Relaxed structures from a DFT study of Hf on Si's site at the perfect 60° dislocation in Si (Fd-3m)

They can include metastable forms and reference structures, such as a clean host or a free molecule. Learned potentials proposed many of the starting structures, and made any amorphous part.

The defect in the dipole's cell (HfSi575, charge +2), relaxed in r2SCAN:
576
Lattice="18.2425 -18.9558 -1.0481 21.6862 18.9558 0.6063 0 0 15.3992" pbc="T T T"
Si 23.834 -0.401 -0.173
Si 25.987 0.424 -0.161
Si 17.631 -2.764 -0.061
Si 19.801 -16.198 -0.003
Si 15.391 -15.432 0.017
Si 22.092 -15.401 0.015
Si 20.046 -6.723 0.048
Si 22.261 -5.927 0.05
Si 15.48 -3.6 0.004
Si 22.112 -3.559 -0.03
Si 24.33 -2.744 0
Si 15.603 -13.086 0.114
Si 22.261 -13.034 0.065
Si 17.817 -12.254 0.074
Si 24.539 -12.275 0.109
Si 17.875 -9.894 0.097
Si 24.588 -9.881 0.108
Si 20.09 -9.088 0.076
Si 13.495 -6.836 0.139
Si 26.845 -6.661 0.13
Si 15.639 -5.953 0.082
Si 11.301 -3.178 0.139
Si 13.528 -9.155 0.167
Si 26.848 -9.087 0.17
Si 29.104 -5.787 0.199
Si 29.127 -3.336 0.174
Si 11.328 -9.886 0.333
Si 10.896 -0.929 0.328
Si 31.556 -2.644 0.352
Si 9.129 -6.141 0.475
Si 38.788 -0.426 0.504
Si 32.258 -0.337 0.467
Si 34.512 0.392 0.52
Si 6.915 -6.779 0.596
Si 9.146 -3.855 0.583
Si 34.823 2.744 0.653
Si 4.991 -2.739 0.752
Si 30.732 3.829 0.87
Si 33 6.761 0.868
Si 5.433 -0.404 0.965
Si 7.709 0.313 1.036
Si 1.137 0.415 0.966
Si 30.785 6.119 0.991
Si 8.397 2.621 1.132
Si 28.595 9.869 1.13
Si 29.072 0.845 1.349
Si 10.847 3.287 1.343
Si 10.842 5.738 1.298
Si 13.091 9.05 1.319
Si 26.393 9.159 1.311
Si 24.301 13.079 1.345
Si 17.684 5.908 1.437
Si 24.297 5.954 1.404
Si 13.098 6.626 1.364
Si 19.893 6.709 1.436
Si 26.428 6.844 1.351
Si 19.841 9.072 1.402
Si 15.347 9.852 1.377
Si 22.049 9.881 1.376
Si 15.396 12.247 1.373
Si 22.099 12.241 1.394
Si 17.668 13.015 1.412
Si 24.458 15.429 1.414
Si 15.64 2.722 1.496
Si 28.628 3.107 1.471
Si 17.852 3.544 1.517
Si 24.453 3.603 1.537
Si 17.836 15.383 1.459
Si 20.119 16.186 1.47
Si 22.315 2.74 1.557
Si 13.982 -0.458 1.673
Si 20.546 -0.419 1.731
Si 16.122 0.385 1.666
Si 22.724 0.401 1.749
Si 27.177 -0.341 1.814
Si 16.462 -16.233 1.927
Si 18.713 -15.398 1.92
Si 18.759 -3.571 1.88
Si 14.381 -2.808 1.924
Si 20.945 -2.766 1.874
Si 18.906 -13.04 1.989
Si 21.15 -12.242 1.988
Si 21.207 -9.875 2.001
Si 16.789 -9.098 2.03
Si 23.448 -9.09 2.021
Si 16.735 -6.745 2.007
Si 23.414 -6.711 1.987
Si 18.921 -5.931 1.966
Si 25.651 -5.904 2.029
Si 12.367 -3.904 2.043
Si 25.544 -3.522 1.956
Si 27.786 -2.65 2.019
Si 14.564 -12.261 2.055
Si 14.604 -9.925 2.086
Si 27.973 -9.931 2.114
Si 30.237 -6.638 2.147
Si 12.436 -6.187 2.117
Si 32.525 -5.893 2.246
Si 10.234 -9.158 2.296
Si 32.652 -3.506 2.285
Si 34.995 -2.765 2.344
Si 31.228 0.679 2.32
Si 10.231 -6.858 2.36
Si 35.51 -0.434 2.439
Si 5.867 -5.956 2.544
Si 8.13 -2.947 2.543
Si 37.768 0.379 2.45
Si 5.942 -3.629 2.643
Si 33.943 3.617 2.65
Si 31.748 2.932 2.722
Si 10.85 -0.894 2.774
Si 34.045 5.946 2.76
Si 2.183 -0.391 2.892
Si 4.472 0.411 2.932
Si 8.571 -0.665 2.956
Si 4.938 2.747 2.989
Si 29.709 6.838 2.966
Si 29.695 9.141 3.027
Si 7.291 3.465 3.058
Si 7.412 5.854 3.092
Si 27.547 6.063 3.247
Si 9.706 6.591 3.199
Si 11.965 9.886 3.227
Si 25.303 9.957 3.226
Si 12.161 2.623 3.325
Si 14.293 5.871 3.31
Si 16.528 6.685 3.35
Si 23.186 6.735 3.329
Si 16.487 9.064 3.312
Si 23.138 9.091 3.296
Si 18.724 9.856 3.327
Si 18.777 12.225 3.335
Si 25.344 12.28 3.257
Si 21.015 13.03 3.329
Si 14.415 3.49 3.39
Si 27.635 3.741 3.445
Si 21.008 5.917 3.37
Si 21.191 15.392 3.386
Si 23.432 16.228 3.366
Si 12.697 0.305 3.502
Si 19.004 2.743 3.47
Si 25.57 2.783 3.455
Si 21.183 3.561 3.465
Si 17.23 -0.426 3.632
Si 19.394 0.397 3.629
Si 23.912 -0.408 3.702
Si 26.07 0.468 3.718
Si 19.783 -16.192 3.844
Si 15.492 -3.601 3.849
Si 22.108 -3.565 3.82
Si 17.64 -2.769 3.796
Si 24.324 -2.754 3.847
Si 15.456 -15.433 3.884
Si 22.076 -15.394 3.862
Si 22.254 -13.03 3.914
Si 17.828 -12.253 3.927
Si 17.881 -9.892 3.948
Si 20.094 -9.089 3.926
Si 20.046 -6.725 3.895
Si 15.642 -5.956 3.938
Si 22.26 -5.932 3.899
Si 11.226 -2.994 3.853
Si 15.618 -13.079 3.961
Si 24.533 -12.272 3.956
Si 24.584 -9.88 3.956
Si 13.542 -9.18 4.045
Si 26.844 -9.088 4.019
Si 13.513 -6.869 4.043
Si 26.839 -6.664 3.976
Si 29.093 -5.782 4.039
Si 29.092 -3.333 3.995
Si 11.336 -9.9 4.187
Si 31.517 -2.661 4.194
Si 32.1 -0.334 4.244
Si 9.14 -6.089 4.312
Si 34.426 0.399 4.336
Si 6.925 -6.743 4.439
Si 9.14 -3.791 4.408
Si 38.803 -0.428 4.364
Si 34.922 2.728 4.537
Si 5.016 -2.739 4.615
Si 30.801 3.787 4.727
Si 33.013 6.747 4.723
Si 1.127 0.42 4.814
Si 30.801 6.087 4.844
Si 5.532 -0.415 4.854
Si 7.878 0.292 4.972
Si 8.429 2.627 4.991
Si 28.6 9.906 4.973
Si 26.417 6.886 5.121
Si 26.393 9.194 5.124
Si 10.861 3.295 5.201
Si 10.848 5.743 5.152
Si 24.301 5.95 5.244
Si 13.102 6.627 5.215
Si 13.093 9.05 5.171
Si 15.349 9.85 5.228
Si 22.048 9.883 5.228
Si 15.399 12.243 5.226
Si 22.1 12.245 5.246
Si 24.305 13.081 5.205
Si 28.738 2.981 5.343
Si 24.441 3.596 5.345
Si 17.681 5.904 5.292
Si 19.891 6.708 5.292
Si 19.84 9.073 5.256
Si 17.67 13.011 5.263
Si 17.84 15.378 5.311
Si 24.472 15.433 5.277
Si 20.119 16.186 5.32
Si 15.633 2.724 5.354
Si 22.306 2.748 5.404
Si 17.855 3.54 5.384
Si 13.852 -0.5 5.497
Si 16.022 0.376 5.502
Si 20.55 -0.421 5.567
Si 22.71 0.404 5.566
Si 18.763 -3.575 5.735
Si 20.946 -2.767 5.723
Si 27.256 -0.339 5.692
Si 16.477 -16.234 5.809
Si 18.724 -15.402 5.792
Si 18.906 -13.042 5.848
Si 21.15 -12.244 5.845
Si 23.413 -6.713 5.838
Si 18.93 -5.933 5.818
Si 12.297 -3.731 5.807
Si 25.544 -3.522 5.802
Si 14.386 -2.808 5.762
Si 14.589 -12.272 5.913
Si 14.626 -9.947 5.947
Si 21.206 -9.876 5.855
Si 16.797 -9.095 5.882
Si 23.448 -9.093 5.874
Si 16.745 -6.741 5.859
Si 12.391 -6.056 5.933
Si 25.65 -5.904 5.88
Si 27.792 -2.659 5.867
Si 27.972 -9.926 5.963
Si 30.234 -6.63 5.99
Si 10.244 -9.133 6.133
Si 32.523 -5.888 6.092
Si 32.649 -3.499 6.124
Si 10.225 -6.831 6.199
Si 34.991 -2.764 6.189
Si 31.377 0.647 6.231
Si 35.472 -0.428 6.257
Si 37.751 0.382 6.288
Si 5.883 -5.941 6.398
Si 8.191 -2.943 6.416
Si 29.096 0.877 6.405
Si 5.985 -3.613 6.507
Si 34.014 3.628 6.509
Si 31.838 2.933 6.571
Si 34.07 5.953 6.615
Si 2.163 -0.387 6.727
Si 4.433 0.42 6.744
Si 4.932 2.752 6.829
Si 29.716 6.868 6.792
Si 8.772 -0.719 6.913
Si 7.288 3.479 6.896
Si 7.41 5.864 6.936
Si 29.705 9.167 6.862
Si 27.51 6.209 7.038
Si 9.704 6.597 7.047
Si 27.577 3.931 7.094
Si 23.146 9.098 7.147
Si 11.963 9.893 7.074
Si 25.322 9.941 7.075
Si 25.362 12.273 7.109
Si 12.16 2.593 7.183
Si 25.596 2.787 7.246
Si 14.406 3.48 7.245
Si 14.288 5.864 7.164
Si 21.023 5.919 7.222
Si 16.523 6.681 7.202
Si 23.201 6.743 7.168
Si 16.485 9.061 7.163
Si 18.72 9.855 7.179
Si 18.774 12.223 7.187
Si 21.011 13.029 7.18
Si 21.183 15.39 7.235
Si 23.418 16.232 7.212
Si 19.034 2.748 7.338
Si 21.228 3.563 7.334
Si 12.761 0.28 7.426
Si 17.229 -0.418 7.452
Si 23.829 -0.412 7.524
Si 19.407 0.398 7.464
Si 25.965 0.433 7.512
Si 17.634 -2.761 7.641
Si 19.8 -16.198 7.706
Si 22.091 -15.402 7.719
Si 15.483 -3.595 7.706
Si 22.109 -3.566 7.669
Si 24.319 -2.75 7.69
Si 15.442 -15.436 7.766
Si 15.613 -13.086 7.83
Si 22.261 -13.034 7.768
Si 17.823 -12.253 7.784
Si 24.539 -12.275 7.81
Si 17.877 -9.894 7.803
Si 24.588 -9.881 7.808
Si 20.091 -9.09 7.78
Si 13.501 -6.828 7.839
Si 20.044 -6.726 7.75
Si 26.844 -6.659 7.825
Si 15.644 -5.948 7.783
Si 22.258 -5.932 7.75
Si 29.109 -3.324 7.839
Si 11.304 -3.172 7.839
Si 13.539 -9.147 7.865
Si 26.847 -9.085 7.87
Si 29.099 -5.776 7.889
Si 11.339 -9.872 8.028
Si 31.544 -2.652 8.045
Si 10.896 -0.924 8.028
Si 32.229 -0.345 8.145
Si 9.133 -6.131 8.174
Si 38.79 -0.425 8.215
Si 34.496 0.389 8.216
Si 6.916 -6.76 8.293
Si 9.148 -3.847 8.283
Si 34.899 2.728 8.429
Si 4.992 -2.739 8.451
Si 30.834 3.847 8.513
Si 33.021 6.777 8.561
Si 5.433 -0.404 8.665
Si 7.709 0.312 8.735
Si 1.138 0.415 8.673
Si 30.807 6.135 8.676
Si 29.051 0.919 8.849
Si 8.394 2.621 8.83
Si 28.6 9.894 8.82
Si 28.678 3.179 8.948
Si 10.844 3.287 9.042
Si 10.84 5.738 8.997
Si 26.434 6.876 8.994
Si 13.09 9.051 9.018
Si 26.398 9.185 8.995
Si 24.303 13.077 9.048
Si 17.685 5.909 9.14
Si 24.311 5.972 9.099
Si 13.096 6.626 9.064
Si 19.895 6.71 9.138
Si 19.841 9.073 9.104
Si 15.346 9.851 9.077
Si 22.049 9.883 9.077
Si 15.396 12.244 9.074
Si 22.099 12.243 9.094
Si 17.667 13.015 9.114
Si 24.459 15.428 9.116
Si 15.64 2.723 9.204
Si 17.853 3.545 9.229
Si 24.561 3.627 9.173
Si 17.836 15.383 9.161
Si 20.119 16.187 9.174
Si 22.392 2.757 9.286
Si 13.982 -0.455 9.376
Si 20.553 -0.41 9.436
Si 27.215 -0.321 9.439
Si 16.123 0.387 9.368
Si 22.734 0.411 9.437
Si 18.728 -15.399 9.643
Si 18.763 -3.567 9.583
Si 25.554 -3.507 9.644
Si 14.384 -2.804 9.625
Si 20.952 -2.759 9.573
Si 16.484 -16.238 9.669
Si 18.912 -13.04 9.697
Si 21.154 -12.239 9.694
Si 21.211 -9.872 9.704
Si 16.782 -9.101 9.733
Si 23.452 -9.085 9.723
Si 16.734 -6.746 9.71
Si 23.42 -6.704 9.686
Si 18.922 -5.929 9.667
Si 25.657 -5.894 9.727
Si 12.37 -3.898 9.744
Si 27.8 -2.634 9.7
Si 14.548 -12.267 9.762
Si 14.594 -9.931 9.79
Si 27.972 -9.929 9.813
Si 30.235 -6.633 9.838
Si 12.442 -6.179 9.816
Si 32.523 -5.894 9.945
Si 10.247 -9.136 9.99
Si 32.648 -3.508 9.977
Si 34.99 -2.768 10.046
Si 31.164 0.698 9.954
Si 10.238 -6.841 10.061
Si 35.485 -0.434 10.142
Si 5.867 -5.953 10.246
Si 8.129 -2.945 10.244
Si 37.755 0.378 10.156
Si 5.941 -3.627 10.344
Si 31.655 2.933 10.439
Si 33.881 3.612 10.371
Si 10.849 -0.893 10.474
Si 34.021 5.936 10.465
Si 2.186 -0.393 10.596
Si 4.475 0.409 10.634
Si 29.737 6.899 10.644
Si 8.57 -0.664 10.656
Si 4.942 2.745 10.691
Si 29.709 9.189 10.719
Si 7.293 3.464 10.758
Si 7.414 5.854 10.792
Si 27.555 6.176 10.903
Si 9.706 6.592 10.899
Si 11.963 9.89 10.925
Si 25.311 9.948 10.928
Si 12.155 2.623 11.023
Si 27.997 3.922 11.011
Si 14.29 5.871 11.01
Si 23.196 6.736 11.024
Si 16.486 9.065 11.012
Si 23.142 9.092 10.995
Si 18.723 9.857 11.028
Si 18.777 12.225 11.035
Si 25.347 12.274 10.959
Si 21.015 13.03 11.03
Si 25.752 2.876 11.121
Si 14.406 3.49 11.089
Si 21.017 5.919 11.071
Si 16.526 6.686 11.05
Si 21.192 15.39 11.087
Si 23.433 16.226 11.069
Si 12.695 0.305 11.203
Si 19.025 2.744 11.174
Si 21.218 3.564 11.165
Si 17.228 -0.429 11.335
Si 19.395 0.396 11.33
Si 23.929 -0.372 11.392
Si 26.133 0.432 11.38
Si 22.126 -3.543 11.52
Si 17.635 -2.775 11.497
Si 24.354 -2.73 11.542
Si 19.801 -16.195 11.554
Si 15.412 -15.434 11.597
Si 22.089 -15.394 11.567
Si 22.26 -13.029 11.616
Si 17.82 -12.253 11.628
Si 17.878 -9.891 11.649
Si 20.095 -9.083 11.626
Si 20.053 -6.715 11.596
Si 15.626 -5.974 11.639
Si 22.271 -5.917 11.598
Si 15.485 -3.613 11.55
Si 11.225 -2.994 11.554
Si 15.605 -13.082 11.664
Si 24.537 -12.27 11.657
Si 24.588 -9.878 11.656
Si 13.5 -9.219 11.745
Si 26.846 -9.086 11.719
Si 13.493 -6.897 11.744
Si 26.84 -6.661 11.674
Si 29.093 -5.785 11.737
Si 29.109 -3.333 11.672
Si 11.281 -9.958 11.883
Si 31.517 -2.659 11.886
Si 32.03 -0.319 11.902
Si 9.14 -6.088 12.014
Si 34.375 0.404 12.028
Si 6.925 -6.74 12.142
Si 9.139 -3.79 12.109
Si 38.799 -0.432 12.063
Si 5.017 -2.741 12.318
Si 34.852 2.736 12.258
Si 30.277 3.634 12.286
Si 32.918 6.668 12.417
Si 1.126 0.42 12.513
Si 30.678 5.96 12.526
Si 5.535 -0.417 12.555
Si 7.88 0.291 12.674
Si 8.43 2.627 12.692
Si 28.604 9.909 12.676
Si 26.441 6.874 12.841
Si 26.402 9.187 12.831
Si 10.859 3.295 12.901
Si 10.848 5.743 12.852
Si 24.317 5.969 12.945
Si 13.1 6.628 12.914
Si 13.091 9.052 12.869
Si 15.347 9.852 12.928
Si 22.05 9.881 12.928
Si 15.397 12.243 12.925
Si 22.101 12.242 12.946
Si 24.308 13.073 12.908
Si 15.626 2.72 13.046
Si 24.536 3.616 13.034
Si 17.68 5.904 12.989
Si 19.891 6.707 12.99
Si 19.84 9.072 12.954
Si 17.669 13.01 12.963
Si 17.838 15.375 13.009
Si 24.474 15.427 12.978
Si 20.118 16.182 13.02
Hf 27.465 2.256 13.082
Si 22.37 2.749 13.09
Si 17.847 3.538 13.071
Si 13.848 -0.506 13.196
Si 16.017 0.372 13.201
Si 20.559 -0.415 13.264
Si 22.728 0.409 13.265
Si 18.765 -3.573 13.434
Si 20.952 -2.762 13.422
Si 27.272 -0.419 13.423
Si 16.471 -16.233 13.496
Si 18.722 -15.4 13.485
Si 18.908 -13.041 13.543
Si 21.152 -12.24 13.542
Si 23.418 -6.704 13.538
Si 18.927 -5.932 13.516
Si 12.292 -3.741 13.506
Si 25.554 -3.508 13.508
Si 14.38 -2.815 13.461
Si 14.552 -12.286 13.605
Si 14.605 -9.959 13.644
Si 21.21 -9.871 13.553
Si 16.783 -9.102 13.578
Si 23.452 -9.087 13.572
Si 16.74 -6.746 13.558
Si 12.383 -6.068 13.632
Si 25.659 -5.898 13.581
Si 27.842 -2.716 13.584
Si 27.974 -9.925 13.663
Si 30.235 -6.628 13.691
Si 10.229 -9.153 13.835
Si 32.522 -5.883 13.791
Si 32.649 -3.493 13.822
Si 10.217 -6.847 13.898
Si 34.991 -2.763 13.885
Si 35.452 -0.425 13.943
Si 31.386 0.617 13.943
Si 37.738 0.382 13.979
Si 5.884 -5.946 14.104
Si 8.189 -2.945 14.118
Si 5.984 -3.618 14.21
Si 31.517 2.955 14.195
Si 33.783 3.628 14.157
Si 34.02 5.939 14.309
Si 2.165 -0.389 14.424
Si 4.435 0.42 14.443
Si 29.168 0.831 14.375
Si 4.942 2.751 14.531
Si 29.693 6.834 14.497
Si 8.771 -0.721 14.615
Si 7.294 3.479 14.598
Si 7.413 5.864 14.637
Si 29.693 9.142 14.563
Si 9.706 6.598 14.747
Si 27.489 6.187 14.785
Si 23.148 9.093 14.845
Si 11.965 9.893 14.774
Si 25.327 9.926 14.786
Si 25.364 12.262 14.812
Si 12.158 2.59 14.881
Si 14.403 3.479 14.94
Si 14.287 5.863 14.861
Si 21.023 5.917 14.917
Si 16.522 6.681 14.9
Si 23.203 6.738 14.875
Si 16.484 9.061 14.861
Si 18.72 9.854 14.878
Si 18.774 12.221 14.886
Si 21.011 13.026 14.879
Si 21.184 15.386 14.934
Si 23.418 16.23 14.91
Si 19.028 2.744 15.01
Si 25.58 2.817 15.031
Si 21.22 3.56 15.002
Si 27.678 3.915 14.973
Si 17.227 -0.421 15.148
Si 12.759 0.277 15.125
Si 19.406 0.397 15.16
